Calculated properties

| Formula | Space group | Functional | Remark | Energy of mixing ΔE_mix (reference states: Li2O and Li2S, both in space group Fm-3m) [meV per atom] |
|---|---|---|---|---|
| Li8S3O | Pm-3m, no. 221 | LDA | doubtful: it includes the strain energy of another functional's geometry | 80.05 |